DFT results

With r²SCAN + spin-orbit coupling, we obtain for free carriers (electrons) in tetragonal ordered Ba0.8Sr0.2O (space group I4/m) a thermoelectric power (TEP) at 600 K with doping of 1e+18 per cubic centimetre of -609 uV/K, a thermoelectric power (TEP) at 600 K with doping of 1e+19 per cubic centimetre of -411 uV/K, a thermoelectric power (TEP) at 600 K with doping of 1e+20 per cubic centimetre of -220 uV/K and a thermoelectric power (TEP) at 600 K with doping of 1e+21 per cubic centimetre of -67 uV/K.
Calculations on free carriers (electrons) in tetragonal Cu2GaAlSe4 (space group I-4) with HSE06 + spin-orbit coupling yield a thermoelectric power (TEP) at 600 K with doping of 1e+18 per cubic centimetre of -340 uV/K, a thermoelectric power (TEP) at 600 K with doping of 1e+19 per cubic centimetre of -159 uV/K and a thermoelectric power (TEP) at 600 K with doping of 1e+20 per cubic centimetre of -55 uV/K.
With r²SCAN + spin-orbit coupling, we obtain for hole transport in rhombohedral Bi2Sn3Te2S4 (space group R-3m) (remark: The undoped crystal's own electrons and holes change the coefficient by 10 μV/K or more up to 10¹⁹ per cm³ at 300 K, up to 10²⁰ at 600 K and up to 10²⁰ at 900 K, and the second set's often at heavier doping and lower temperature too. Those values hang on the gap, and on giving electrons and holes the same relaxation time. r2SCAN usually makes a gap too narrow. HSE06 gives these bands a gap of 0.12 eV) a thermoelectric power (TEP) at 600 K with doping of 1e+18 per cubic centimetre of 52 uV/K, a thermoelectric power (TEP) at 600 K with doping of 1e+19 per cubic centimetre of 94 uV/K, a thermoelectric power (TEP) at 600 K with doping of 1e+20 per cubic centimetre of 186 uV/K and a thermoelectric power (TEP) at 600 K with doping of 1e+21 per cubic centimetre of 58 uV/K.
With r²SCAN + spin-orbit coupling, we obtain for hole transport in rhombohedral ZnAlPSe (space group R3m) a thermoelectric power (TEP) at 600 K with doping of 1e+18 per cubic centimetre of 640 uV/K, a thermoelectric power (TEP) at 600 K with doping of 1e+19 per cubic centimetre of 443 uV/K, a thermoelectric power (TEP) at 600 K with doping of 1e+20 per cubic centimetre of 256 uV/K and a thermoelectric power (TEP) at 600 K with doping of 1e+21 per cubic centimetre of 111 uV/K.
With r²SCAN + spin-orbit coupling, we obtain for hole transport in monoclinic mercuric iodate (space group P2_1) a thermoelectric power (TEP) at 600 K with doping of 1e+18 per cubic centimetre of 684 uV/K, a thermoelectric power (TEP) at 600 K with doping of 1e+19 per cubic centimetre of 486 uV/K, a thermoelectric power (TEP) at 600 K with doping of 1e+20 per cubic centimetre of 291 uV/K and a thermoelectric power (TEP) at 600 K with doping of 1e+21 per cubic centimetre of 123 uV/K.
With HSE06 + spin-orbit coupling, we obtain for electrons in ZnMoO4 (space group P2/c) a thermoelectric power (TEP) at 600 K with doping of 1e+18 per cubic centimetre of -621 uV/K, a thermoelectric power (TEP) at 600 K with doping of 1e+19 per cubic centimetre of -424 uV/K, a thermoelectric power (TEP) at 600 K with doping of 1e+20 per cubic centimetre of -234 uV/K and a thermoelectric power (TEP) at 600 K with doping of 1e+21 per cubic centimetre of -88 uV/K.
Calculations on hole transport in orthorhombic La2Al4O9 (space group Pbam) with HSE06 + spin-orbit coupling (remark: The holes are so heavy that they may hop rather than move in bands, which the calculation assumes) yield a thermoelectric power (TEP) at 600 K with doping of 1e+18 per cubic centimetre of 816 uV/K, a thermoelectric power (TEP) at 600 K with doping of 1e+19 per cubic centimetre of 618 uV/K, a thermoelectric power (TEP) at 600 K with doping of 1e+20 per cubic centimetre of 420 uV/K and a thermoelectric power (TEP) at 600 K with doping of 1e+21 per cubic centimetre of 221 uV/K.
With HSE06 + spin-orbit coupling, we obtain for hole transport in defect chalcopyrite cadmium gallium telluride (space group I-4) a thermoelectric power (TEP) at 600 K with doping of 1e+18 per cubic centimetre of 551 uV/K, a thermoelectric power (TEP) at 600 K with doping of 1e+19 per cubic centimetre of 359 uV/K, a thermoelectric power (TEP) at 600 K with doping of 1e+20 per cubic centimetre of 193 uV/K and a thermoelectric power (TEP) at 600 K with doping of 1e+21 per cubic centimetre of 71 uV/K.
Calculations on hole transport in cubic Cu3AsO4 (space group P-43m) with HSE06 + spin-orbit coupling yield a thermoelectric power (TEP) at 600 K with doping of 1e+18 per cubic centimetre of -222 uV/K, a thermoelectric power (TEP) at 600 K with doping of 1e+19 per cubic centimetre of 54 uV/K, a thermoelectric power (TEP) at 600 K with doping of 1e+20 per cubic centimetre of 385 uV/K and a thermoelectric power (TEP) at 600 K with doping of 1e+21 per cubic centimetre of 204 uV/K.
With r²SCAN + spin-orbit coupling, we obtain for hole transport in rhombohedral GeP2S6 (space group R3) (remark: The undoped crystal's own electrons and holes change the coefficient by 10 μV/K or more up to 10¹⁸ per cm³ at 900 K, and the second set's often at heavier doping and lower temperature too. Those values hang on the gap, and on giving electrons and holes the same relaxation time. r2SCAN usually makes a gap too narrow. HSE06 gives these bands a gap of 1.79 eV) a thermoelectric power (TEP) at 600 K with doping of 1e+18 per cubic centimetre of 795 uV/K, a thermoelectric power (TEP) at 600 K with doping of 1e+19 per cubic centimetre of 597 uV/K, a thermoelectric power (TEP) at 600 K with doping of 1e+20 per cubic centimetre of 398 uV/K and a thermoelectric power (TEP) at 600 K with doping of 1e+21 per cubic centimetre of 201 uV/K.
With HSE06 + spin-orbit coupling, we obtain for electrons in K3(B12H12)Br (space group R-3m) a thermoelectric power (TEP) at 600 K with doping of 1e+18 per cubic centimetre of -478 uV/K, a thermoelectric power (TEP) at 600 K with doping of 1e+19 per cubic centimetre of -283 uV/K and a thermoelectric power (TEP) at 600 K with doping of 1e+20 per cubic centimetre of -113 uV/K.
With r²SCAN + spin-orbit coupling, we obtain for free carriers (electrons) in triclinic SrZr(PO4)2 (space group P-1) (remark: The electrons are so heavy that they may hop rather than move in bands, which the calculation assumes) a thermoelectric power (TEP) at 600 K with doping of 1e+18 per cubic centimetre of -786 uV/K, a thermoelectric power (TEP) at 600 K with doping of 1e+19 per cubic centimetre of -587 uV/K, a thermoelectric power (TEP) at 600 K with doping of 1e+20 per cubic centimetre of -389 uV/K and a thermoelectric power (TEP) at 600 K with doping of 1e+21 per cubic centimetre of -190 uV/K.
Calculations on hole transport in rhombohedral Ca2ZrSnO6 (space group R3) with r²SCAN + spin-orbit coupling (remark: The holes are so heavy that they may hop rather than move in bands, which the calculation assumes) yield a thermoelectric power (TEP) at 600 K with doping of 1e+18 per cubic centimetre of 879 uV/K, a thermoelectric power (TEP) at 600 K with doping of 1e+19 per cubic centimetre of 681 uV/K, a thermoelectric power (TEP) at 600 K with doping of 1e+20 per cubic centimetre of 482 uV/K and a thermoelectric power (TEP) at 600 K with doping of 1e+21 per cubic centimetre of 285 uV/K.
With HSE06 + spin-orbit coupling, we obtain for holes in ScSb3Te6 (space group R-3m) a thermoelectric power (TEP) at 600 K with doping of 1e+18 per cubic centimetre of 648 uV/K, a thermoelectric power (TEP) at 600 K with doping of 1e+19 per cubic centimetre of 452 uV/K, a thermoelectric power (TEP) at 600 K with doping of 1e+20 per cubic centimetre of 263 uV/K and a thermoelectric power (TEP) at 600 K with doping of 1e+21 per cubic centimetre of 92 uV/K.
Calculations on hole transport in rhombohedral lead zirconate (space group R-3) with r²SCAN + spin-orbit coupling yield a thermoelectric power (TEP) at 600 K with doping of 1e+18 per cubic centimetre of 616 uV/K, a thermoelectric power (TEP) at 600 K with doping of 1e+19 per cubic centimetre of 419 uV/K, a thermoelectric power (TEP) at 600 K with doping of 1e+20 per cubic centimetre of 232 uV/K and a thermoelectric power (TEP) at 600 K with doping of 1e+21 per cubic centimetre of 77 uV/K.
With r²SCAN + spin-orbit coupling, we obtain for free carriers (electrons) in gamma-Ba4Ta2O9 (space group P6_3/m) a thermoelectric power (TEP) at 600 K with doping of 1e+18 per cubic centimetre of -694 uV/K, a thermoelectric power (TEP) at 600 K with doping of 1e+19 per cubic centimetre of -495 uV/K, a thermoelectric power (TEP) at 600 K with doping of 1e+20 per cubic centimetre of -298 uV/K and a thermoelectric power (TEP) at 600 K with doping of 1e+21 per cubic centimetre of -114 uV/K.
With r²SCAN + spin-orbit coupling, we obtain for holes in Ca[B(OH)4]2·2H2O (space group P2/c) a thermoelectric power (TEP) at 600 K with doping of 1e+18 per cubic centimetre of 787 uV/K, a thermoelectric power (TEP) at 600 K with doping of 1e+19 per cubic centimetre of 589 uV/K, a thermoelectric power (TEP) at 600 K with doping of 1e+20 per cubic centimetre of 391 uV/K and a thermoelectric power (TEP) at 600 K with doping of 1e+21 per cubic centimetre of 200 uV/K.
With HSE06 + spin-orbit coupling, we obtain for free carriers (electrons) in hexagonal KLiBeF4 (space group P6_3) a thermoelectric power (TEP) at 600 K with doping of 1e+18 per cubic centimetre of -529 uV/K, a thermoelectric power (TEP) at 600 K with doping of 1e+19 per cubic centimetre of -332 uV/K and a thermoelectric power (TEP) at 600 K with doping of 1e+20 per cubic centimetre of -151 uV/K.
With r²SCAN + spin-orbit coupling, we obtain for free carriers (electrons) in monoclinic AgB4O6F (space group C2) a thermoelectric power (TEP) at 600 K with doping of 1e+18 per cubic centimetre of -536 uV/K, a thermoelectric power (TEP) at 600 K with doping of 1e+19 per cubic centimetre of -340 uV/K, a thermoelectric power (TEP) at 600 K with doping of 1e+20 per cubic centimetre of -157 uV/K and a thermoelectric power (TEP) at 600 K with doping of 1e+21 per cubic centimetre of -42 uV/K.
With r²SCAN + spin-orbit coupling, we obtain for hole transport in triclinic ScPSe4 (space group P-1) (remark: The undoped crystal's own electrons and holes change the coefficient by 10 μV/K or more up to 10¹⁸ per cm³ at 900 K, and the second set's often at heavier doping and lower temperature too. Those values hang on the gap, and on giving electrons and holes the same relaxation time. r2SCAN usually makes a gap too narrow. HSE06 gives these bands a gap of 1.72 eV) a thermoelectric power (TEP) at 600 K with doping of 1e+18 per cubic centimetre of 689 uV/K, a thermoelectric power (TEP) at 600 K with doping of 1e+19 per cubic centimetre of 491 uV/K, a thermoelectric power (TEP) at 600 K with doping of 1e+20 per cubic centimetre of 294 uV/K and a thermoelectric power (TEP) at 600 K with doping of 1e+21 per cubic centimetre of 108 uV/K.
Calculations on hole transport in monoclinic Sr2ScNbO6 (space group C2/m) with HSE06 + spin-orbit coupling yield a thermoelectric power (TEP) at 600 K with doping of 1e+18 per cubic centimetre of 801 uV/K, a thermoelectric power (TEP) at 600 K with doping of 1e+19 per cubic centimetre of 603 uV/K, a thermoelectric power (TEP) at 600 K with doping of 1e+20 per cubic centimetre of 406 uV/K and a thermoelectric power (TEP) at 600 K with doping of 1e+21 per cubic centimetre of 216 uV/K.
Calculations on holes in Ba2LaSnS5 (space group Cmc21) with r²SCAN + spin-orbit coupling (remark: The undoped crystal's own electrons and holes change the coefficient by 10 μV/K or more up to 10²¹ per cm³ at 300 K, up to 10²¹ at 600 K and up to 10²¹ at 900 K, and the second set's often at heavier doping and lower temperature too. Those values, of which some even have their sign reversed, hang on the overlap, and on giving electrons and holes the same relaxation time. r2SCAN can close a real gap. HSE06 gives these bands no gap) yield a thermoelectric power (TEP) at 600 K with doping of 1e+18 per cubic centimetre of 4 uV/K, a thermoelectric power (TEP) at 600 K with doping of 1e+19 per cubic centimetre of 4 uV/K, a thermoelectric power (TEP) at 600 K with doping of 1e+20 per cubic centimetre of 3 uV/K and a thermoelectric power (TEP) at 600 K with doping of 1e+21 per cubic centimetre of -4 uV/K.
With HSE06 + spin-orbit coupling, we obtain for hole transport in tetragonal Ag(XeF2)2(PF6) (space group I4/mcm) a thermoelectric power (TEP) at 600 K with doping of 1e+18 per cubic centimetre of 679 uV/K, a thermoelectric power (TEP) at 600 K with doping of 1e+19 per cubic centimetre of 480 uV/K, a thermoelectric power (TEP) at 600 K with doping of 1e+20 per cubic centimetre of 282 uV/K and a thermoelectric power (TEP) at 600 K with doping of 1e+21 per cubic centimetre of 94 uV/K.
With HSE06 + spin-orbit coupling, we obtain for electrons in LiYMo2O8 (space group P-1) (remark: The electrons are so heavy that they may hop rather than move in bands, which the calculation assumes) a thermoelectric power (TEP) at 600 K with doping of 1e+18 per cubic centimetre of -820 uV/K, a thermoelectric power (TEP) at 600 K with doping of 1e+19 per cubic centimetre of -622 uV/K, a thermoelectric power (TEP) at 600 K with doping of 1e+20 per cubic centimetre of -424 uV/K and a thermoelectric power (TEP) at 600 K with doping of 1e+21 per cubic centimetre of -225 uV/K.
With r²SCAN + spin-orbit coupling, we obtain for free carriers (electrons) in cubic Ru2ZrSi (space group Fm-3m) (remark: The undoped crystal's own electrons and holes change the coefficient by 10 μV/K or more up to 10¹⁹ per cm³ at 600 K and up to 10²⁰ at 900 K, and the second set's often at heavier doping and lower temperature too. Those values, of which some even have their sign reversed, hang on the gap, and on giving electrons and holes the same relaxation time. HSE06 gives these bands a gap of 0.89 eV) a thermoelectric power (TEP) at 600 K with doping of 1e+18 per cubic centimetre of 102 uV/K, a thermoelectric power (TEP) at 600 K with doping of 1e+19 per cubic centimetre of -358 uV/K, a thermoelectric power (TEP) at 600 K with doping of 1e+20 per cubic centimetre of -349 uV/K and a thermoelectric power (TEP) at 600 K with doping of 1e+21 per cubic centimetre of -163 uV/K.
Calculations on hole transport in cubic ordered Ga0.875Al0.125P (space group F-43m) with r²SCAN + spin-orbit coupling yield a thermoelectric power (TEP) at 600 K with doping of 1e+18 per cubic centimetre of 630 uV/K, a thermoelectric power (TEP) at 600 K with doping of 1e+19 per cubic centimetre of 433 uV/K, a thermoelectric power (TEP) at 600 K with doping of 1e+20 per cubic centimetre of 242 uV/K and a thermoelectric power (TEP) at 600 K with doping of 1e+21 per cubic centimetre of 86 uV/K.
With r²SCAN + spin-orbit coupling, we obtain for hole transport in rhombohedral Cs2Cd(SeO3)2 (space group R-3m) (remark: The holes are so heavy that they may hop rather than move in bands, which the calculation assumes) a thermoelectric power (TEP) at 600 K with doping of 1e+18 per cubic centimetre of 871 uV/K, a thermoelectric power (TEP) at 600 K with doping of 1e+19 per cubic centimetre of 673 uV/K, a thermoelectric power (TEP) at 600 K with doping of 1e+20 per cubic centimetre of 474 uV/K and a thermoelectric power (TEP) at 600 K with doping of 1e+21 per cubic centimetre of 274 uV/K.
Calculations on free carriers (electrons) in anti-Ruddlesden-Popper Sr4Sb2O with r²SCAN + spin-orbit coupling yield a thermoelectric power (TEP) at 600 K with doping of 1e+18 per cubic centimetre of -434 uV/K, a thermoelectric power (TEP) at 600 K with doping of 1e+19 per cubic centimetre of -243 uV/K and a thermoelectric power (TEP) at 600 K with doping of 1e+20 per cubic centimetre of -93 uV/K.
With HSE06 + spin-orbit coupling, we obtain for hole transport in cubic ScRhTe (space group F-43m) a thermoelectric power (TEP) at 600 K with doping of 1e+18 per cubic centimetre of 498 uV/K, a thermoelectric power (TEP) at 600 K with doping of 1e+19 per cubic centimetre of 304 uV/K, a thermoelectric power (TEP) at 600 K with doping of 1e+20 per cubic centimetre of 140 uV/K and a thermoelectric power (TEP) at 600 K with doping of 1e+21 per cubic centimetre of 56 uV/K.
Calculations on electrons in CaHI (space group P4/nmm) with r²SCAN + spin-orbit coupling yield a thermoelectric power (TEP) at 600 K with doping of 1e+18 per cubic centimetre of -570 uV/K, a thermoelectric power (TEP) at 600 K with doping of 1e+19 per cubic centimetre of -373 uV/K, a thermoelectric power (TEP) at 600 K with doping of 1e+20 per cubic centimetre of -190 uV/K and a thermoelectric power (TEP) at 600 K with doping of 1e+21 per cubic centimetre of -83 uV/K.
Calculations on free carriers (electrons) in tetragonal Ag2CdSiS4 (space group I-42m) with HSE06 + spin-orbit coupling yield a thermoelectric power (TEP) at 600 K with doping of 1e+18 per cubic centimetre of -395 uV/K, a thermoelectric power (TEP) at 600 K with doping of 1e+19 per cubic centimetre of -206 uV/K and a thermoelectric power (TEP) at 600 K with doping of 1e+20 per cubic centimetre of -68 uV/K.
Calculations on electrons in BaCaAl4O8 (space group Imm2) with HSE06 + spin-orbit coupling yield a thermoelectric power (TEP) at 600 K with doping of 1e+18 per cubic centimetre of -469 uV/K, a thermoelectric power (TEP) at 600 K with doping of 1e+19 per cubic centimetre of -274 uV/K and a thermoelectric power (TEP) at 600 K with doping of 1e+20 per cubic centimetre of -107 uV/K.